Simulation summary

compound & space group & measured & functional & remark & formation enthalpy [eV atom⁻¹] \\
\hline
AlGa$_4$N$_3$O$_3$ & Pmm2 & - & MS0 & - & -1.3 \\
CuMg$_3$Zn$_2$ & Amm2 & - & vdW-DF3-opt2 & - & -0.1 \\
LiSrAs & P$\bar{6}$m2 & - & r2SCAN & - & -1.1 \\
YAg$_2$GaSi & Cmcm & - & PBEsol & - & -0.5 \\
Sr$_8$CoIrAu$_2$ & I4/mmm & - & SevenNet-0 (machine-learned potential) & - & -0.3 \\
Sc2AlGaW2O12 & P-3 & - & r2SCAN+D3(BJ)-ATM & doubtful: it includes the strain energy of another functional's geometry & -2.8 \\
BaCaAu$_2$P$_2$ & P$\bar{3}$m1 & - & BLYP & doubtful: it includes the strain energy of another functional's geometry & -0.9 \\
Mo3Ge & P4/mmm & Mo3Ge (Pm-3n): formation enthalpy = -21 kJ/mol, or -0.0544 eV/atom & LDA & doubtful: it includes the strain energy of another functional's geometry & 0.1 \\